Computed values

monoclinic gallium oxide, H_i-V_Ga, on Ga bonded to 4 O at 1.84 Å on average, magnetization 1 μB per cell at charge -1 and 0 μB per cell at charge -2, not the lowest-energy form at charge -1
functional: HISS
remark: the host also self-traps holes; such barriers missed their lab check, and real ones can be far lower
activation barrier for capture of a hole at charge -2, Marcus model: 0.08 eV

(0001)-oriented α-Al2O3 with its surface hydroxylated to 15.3 bridging OH per nm², N atom (in a molecule with no bond to the surface; bonded to 2 C) of intact adsorbed 1,2,4-triazole, at a coverage of 0.73/nm²
functional: r2SCAN on r2SCAN+rVV10 geometries
N Bader charge (ground state): -1.25 e
final-state partial charge on N from Bader analysis, including the charge of the core hole: -1.11 e
gain in QTAIM electron population of the adsorbate due to the core hole (exaggerates the charge transfer): 0.07